Simulation summary

BaPtZn2Ge (I4mm)
functional: MS0
volume per atom: 21.0 Å³ per atom